DFT results

Crystal  Symmetry  Case  Theory  Remark  Result
Y-doped tetragonal (P42/nmc) ZrO<sub>2</sub> with Y on 6.25% of cation sites and compensating vacancies on 1.56% of O sites  -  coherent with the (001) plane of the polar phase at -2% biaxial strain, in its own most stable orientation, one SQS supercell (Zr<sub>30</sub>Y<sub>2</sub>O<sub>63</sub>)  DFT (PBEsol)  not checked against measurements  shortest cell edge in the pseudocubic setting 4.964 Å; b<sub>pc</sub> (a<sub>pc</sub> ≤ b<sub>pc</sub> ≤ c<sub>pc</sub>) 5.124 Å; largest pseudocubic lattice parameter 5.160 Å
amorphous indium gallium zinc oxide with an atomic ratio of In:Ga:Zn = 1:3:6  -  Zn atom (neighbours O at 1.90, 1.92, 1.99 and 2.08 Å; nearest metal Ga at 2.72 Å; 4.28 Å from the defect) at an O vacancy (charge +1; the missing O was bonded to 2 Ga and 2 Zn; nearest metals Ga at 1.8 Å, Zn at 1.9 Å, Ga at 2.4 Å, Zn at 2.4 Å and Ga at 3.5 Å)  DFT (r2SCAN)  a learned potential made the glass; this form is never the stable one in HSE06  spin-up minus spin-down s-electron count in the atomic PAW sphere 0.002 electrons; p component of the local spin magnetization in the PAW sphere 0.002 electrons; d component of the site-projected spin magnetisation (PAW sphere) 0.002 electrons
aqueous cleavage of the Si-O bond of Si(OH)3-OAl(OH)3⁻ (a cluster model of a silicate of Al) by F⁻  -  3 additional explicit water molecules, 1 M etchant, associative mechanism  PBE0-D3(BJ)/SMD//B3LYP-D4  this method missed its lab check; continuum solvation is poor at so high a charge; includes the metal's uptake of water; the metal may hold too few waters; forms with a further bridge, which can be much lower, were left out  Gibbs energy change ΔG for forming the prereaction complex from the separated reactants at 25 °C 13.2 kJ mol⁻¹; ΔG of TS1 for Si-F bond formation at 25 °C with respect to the separate reactants 66.1 kJ mol⁻¹; free energy of the adduct intermediate relative to the isolated reactants at 25 °C 62.8 kJ mol⁻¹; G<sub>rel</sub> of the second TS (Si–O bond rupture with 2 H transfers, 25 °C, isolated reactants = 0) 97.7 kJ mol⁻¹; ΔG<sub>PC</sub> relative to isolated reactants (T = 25 °C) 51.4 kJ mol⁻¹
O-doped wurtzite AlN with O on 6.25% of anion sites and charge-compensating vacancies on 2.08% of cation sites  -  fully relaxed Al<sub>47</sub>N<sub>45</sub>O<sub>3</sub> supercell, single-domain  r²SCAN+rVV10  this method missed its lab check  piezoelectric strain coefficient d<sub>33</sub> 5.4 pm/V; piezoelectric strain coefficient d<sub>31</sub> -2.3 pm/V; piezoelectric strain coefficient d<sub>15</sub> -2.8 pm/V; d33,f (clamped film, along c) 4.04 pm/V
an isolated pair of neutral Sc and Lu atoms  -  lowest electronic state found  scalar-relativistic r²SCAN  -  energy separation of the two lowest-lying electronic configurations found at an internuclear distance of 1.5 Å 0.36 eV; energy separation of the two lowest-lying electronic configurations found at an internuclear distance of 1.6 Å 0.12 eV; energy separation of the two lowest-lying electronic configurations found at an internuclear distance of 1.8 Å 0.04 eV; energy separation of the two lowest-lying electronic configurations found at an internuclear distance of 2 Å 0.03 eV; energy separation of the two lowest-lying electronic configurations found at an internuclear distance of 2.2 Å 0.04 eV; energy separation of the two lowest-lying electronic configurations found at an internuclear distance of 2.4 Å 0.26 eV
a-Si<sub>4</sub>O<sub>5</sub>N<sub>2</sub>  -  one HF molecule, one cell's permeation bottleneck, inside a 6 Si/3 N/3 O ring, center 2.16 Å from the nearest original glass atom position, tightest contact 1.48 Å from H to N  rev-vdW-DF2 on r²SCAN+rVV10 geometries  not checked against measurements; a learned potential made the glass; for the intact gas, which may also react with the glass  activation energy for permeation, from the gas phase to the top of the easiest path through the glass 0.79 eV; energy barrier for diffusion along the easiest path through the glass (highest point minus lowest-energy site) 1.34 eV
amorphous Ga-Zn-O with Ga:Zn = 1:2  -  Ga atom (bonded to 5 O; 3.85 Å from the defect) at an O vacancy holding two H (charge +2; as one H on metal and a hydroxyl; the missing O was bonded to 1 Ga and 3 Zn; nearest metals Ga at 1.9 Å, Zn at 1.9 Å, Zn at 2.1 Å, Zn at 2.8 Å and Zn at 3.3 Å)  HSE06 on r²SCAN geometries  such values missed their lab check; a learned potential made the glass  ⁷¹Ga quadrupolar coupling constant C_Q -11.6 MHz
(101) surface of α-cristobalite SiO<sub>2</sub> with a single-silanol density of 4.9 nm⁻²  -  Sn atom (in C4H12N2Sn; bonded to 2 N, and to O of the surface) of the adsorbed product of the step O-Sn(NMe2)3* + H → O-Sn(NMe2)2* + HNMe2 (earlier: Sn(NMe2)4 binds at O-H and loses NMe2 as HNMe2), adsorbed at a surface density of 0.61 × 10¹⁴ per cm²  r²SCAN on r²SCAN+rVV10 geometries  the product may have lower forms  ground-state Bader charge of Sn 1.45 e; net Bader charge of the core-ionized tin atom, core-hole charge included 1.81 e; ground-state local spin moment of Sn 0.12 Bohr magnetons; local spin moment m<sub>s</sub>(Sn) with the core hole present 0.01 Bohr magnetons; adsorbate's uptake of Bader electrons in response to core ionisation (overstates the charge transfer) 0.18
splitting of surface-bound Rh(CH<sub>3</sub>C(CH<sub>2</sub>)CH<sub>3</sub>)(CO)<sub>2</sub> into Rh(CO)<sub>2</sub> and CH<sub>3</sub>C(CH<sub>2</sub>)CH<sub>3</sub> adsorbates on the aluminum/rhodium-terminated (110) face of RhAl  -  -  rev-vdW-DF2  this method missed its lab check  E<sub>TS</sub> − E<sub>IS</sub>, with the adsorbed reactant as initial state 0.63 eV
amorphous Ga<sub>2</sub>O<sub>3</sub>  -  Ga atom (neighbours O at 1.87, 2.00, 2.05 and 2.06 Å; H at 1.52 Å; nearest metal Ga at 3.03 Å; 1.52 Å from the defect) at an O vacancy holding one H (charge -1; as H on metal; the missing O was bonded to 3 Ga; nearest metals Ga at 1.1 Å, Ga at 1.6 Å, Ga at 2.5 Å, Ga at 3.1 Å and Ga at 3.4 Å)  DFT (r2SCAN)  such values missed their lab check; a learned potential made the glass; metals trap two of the electrons, and in HSE06 such forms are almost never as stable as charge +1  ⁷¹Ga quadrupolar coupling constant C_Q -39.4 MHz; electric-field-gradient (EFG) asymmetry η 0.32
amorphous Al<sub>2</sub>O<sub>3</sub> with 7.2×10¹⁴ OH/cm²  -  reaction [C2H5O]* + Mo(NtBu)2(NMe2)2 → NMe2* + [C2H5O]Mo(NtBu)2(NMe2) (Mo(NtBu)2(NMe2)2 = bis(tert-butylimido)bis(dimethylamido)molybdenum) at a full inhibitor layer of ethanol (bound by EtOH + OH* → C2H5O* + H2O; 5.4 per nm²), in-plane cell area 1.11 nm², pressure of the gas 10 Pa  transition-state theory on rev-vdW-DF2//r²SCAN+rVV10  not checked against measurements; crowded by its periodic images; from a constrained structure, not a true saddle; one patch of a glass that a learned potential made; the constraint may raise the top; the products lie above the transition state; the slab has a lower form; with estimated vibrations  Arrhenius activation energy of the reaction from the adsorbed state at 250 °C 2.05 eV; log10 of the rate constant from the adsorbed state in s⁻¹ at 250 °C -9.6
otherwise H-terminated 4H-SiC(000-1) with bilayer steps  -  reaction SiH3Cl(g) → SiH3* + Cl* (dissociative adsorption; SiH3 goes to the C atom and Cl to the Si atom) at an atom of a step's edge and a top atom bonded to it (bare Si and bare C), lateral cell area of 2.62 nm²  rev-vdW-DF2//r²SCAN+rVV10  not checked against measurements  precursor-state adsorption energy before reaction (negative = bound) -0.36 eV; energy change on going from the separated reactants to the product -3.15 eV
monoclinic hafnium oxide  P2<sub>1</sub>/c, No. 14  (H<sub>i</sub> + Si<sub>Hf</sub>) complex, charge -1, C1 symmetry, local vibrational mode: the 2nd highest of 6, a bend or wag of H across its bond to Si  RPBE at r²SCAN's lattice  -  harmonic vibrational frequency 961 1/cm
clean Si(100)-p(2×2) with buckled dimers  -  C atom (in C2H6N; bonded to 3 H and N; one of 2 alike) of the adsorbed product of the step HfCp(NMe2)3 → Hf(C5H5)(NMe2)2* + NMe2*, adsorbed at a surface density of 0.85 × 10¹⁴ per cm²  r²SCAN ΔSCF on r²SCAN+rVV10 geometries  its lab check passed, but had no case like this; the product may have lower forms  C 1s core-level binding energy (CLBE, from the surface's pre-adsorption vacuum level, aligned to one measured peak) 290.46 eV
bare Ru(0001)  -  adsorbed product of the step MoO2Cl2 → MoOCl2* + O*, coverage 0.99 per nm²  r²SCAN on r²SCAN+rVV10 geometries  the product may have lower forms  WF after adsorption 5.32 eV
wurtzite GaN with Ca on 16.7% of the cation sites and Ti on 16.7% of the cation sites  -  (0001) film at 0% biaxial strain, one quasi-random Ga32Ca8Ti8N48 cell  DFT (LDA)  the same calculation in r2SCAN+rVV10 missed its lab check  electronic dielectric constant in the basal plane 6.51; ε∞ (E ∥ c) 6.69
amorphous indium gallium zinc oxide with an atomic ratio of In:Ga:Zn = 1:1:4  -  Zn atom (bonded to 4 O; 3.91 Å from the defect) at an O vacancy (charge 0; the missing O was bonded to 1 In and 3 Zn; nearest metals Zn at 1.5 Å, Zn at 1.7 Å, Zn at 1.8 Å, In at 2.3 Å and Zn at 3.3 Å)  LAK on r²SCAN geometries  such values missed their lab check; a learned potential made the glass  electric quadrupole interaction constant C_Q(⁶⁷Zn) 13.1 MHz
Mg-doped wurtzite GaN with 18.8% cation substitution and compensating N vacancies on 6.25% of N sites  -  0 GPa, Ga<sub>39</sub>Mg<sub>9</sub>N<sub>45</sub> quasirandom supercell, single configuration, one polar domain  DFT (PBEsol)  not checked against measurements  elastic tensor component C<sub>11</sub> 249 GPa; elastic tensor component C<sub>12</sub> 104 GPa; elastic tensor component C<sub>13</sub> 80 GPa; elastic tensor component C<sub>33</sub> 279 GPa; elastic tensor component C<sub>44</sub> 68 GPa
ZnPtSc  Cmcm, No. 63  at the r2SCAN equilibrium geometry, lattice constants ordered a < c < b  PBEsol + Boltzmann transport with a constant relaxation time  the same calculation in r2SCAN missed its lab check on Hall coefficients for a constant mean free path; a component's sign depends on the scattering that is assumed  initial slope dρ_H/dB of the ordinary Hall resistivity for B ∥ a at 295 K (negative if electron-like) -0.311 ×10⁻¹⁰ m³/C; 295 K ordinary Hall coeff. (low field, B along b, − for electrons, + for holes) 0.657 ×10⁻¹⁰ m³/C; R<sub>H</sub> (ordinary, B → 0, B ∥ c, T = 295 K, negative if electron-like) -0.629 ×10⁻¹⁰ m³/C; low-field ordinary Hall constant at 295 K, averaged over field directions (positive if hole-like) -0.094 ×10⁻¹⁰ m³/C
the reaction SiH3SiH2SiH2* → SiH3SiH2* + SiH2* on Si-terminated TiSi(210) (axes b < c < a)  -  -  optB88-vdW//rev-vdW-DF2  the same calculation in rev-vdW-DF2 missed its lab check; an adsorbate has partly split  E<sub>TS</sub> − E<sub>IS</sub>, with the adsorbed reactant as initial state 0.73 eV
a shorted capacitor of polar (Pca21) Hf0.5Zr0.5O2 (001) between Mo(111) electrodes  -  8 cation planes thick, ordered alloy, bcc Mo strained to fit the film, abrupt single-domain model, polarization counted from cubic fluorite  LDA on r²SCAN+rVV10 geometries  the same calculation in HSE06 missed its lab check; the electrode is strained by up to 6.3%; an electrode reconstructed  E<sub>C</sub> − E<sub>F</sub> at the interface that the polarisation points away from 1.13 eV; n-type SBH (polarization into the interface) 1.84 eV; E<sub>F</sub> − E<sub>V</sub> at the interface that the polarisation points away from 2.87 eV; hole barrier height for polarization directed toward the interface 2.16 eV
amorphous indium gallium zinc oxide with an atomic ratio of In:Ga:Zn = 2:1:1  -  O atom (bonded to 3 In; 3.72 Å from the defect) at an O vacancy (charge +2; the missing O was bonded to 2 In and 1 Ga; nearest metals In at 2.3 Å, Ga at 2.4 Å, In at 2.4 Å, In at 2.7 Å and Ga at 3.5 Å)  DFT (r2SCAN)  not checked against measurements; a learned potential made the glass; includes a lasting rearrangement of the glass; without the cell's charged background, about 0.2 eV higher per unit of positive charge; with the core hole its sign may differ  initial-state O 1s core-level binding energy shift relative to the O average in the defect-free film -0.28 eV; initial-state O 1s core-level shift (CLS) from the same atom's binding energy in the pristine structure 0.31 eV
PZT 50/50  R3m, No. 160  Cl<sub>O</sub>, site 9b, coordination 1 Ti + 1 Zr, d<sub>avg</sub> = 2.05 Å  DD-RSH-CAM  this charge state isn't settled  distance between Cl and its nearest neighbor Ti in the +1 charge state 2.35 Å; Cl dopant offset from the lattice site at q = +1 0.22 Å; distance between Cl and its nearest neighbor Ti in the 0 charge state 2.32 Å; Cl dopant offset from the lattice site at q = 0 0.26 Å
gaseous BH3  -  name: borane  r²SCAN-D4//ωB97X-D3(BJ)  -  adiabatic IP 11.71 eV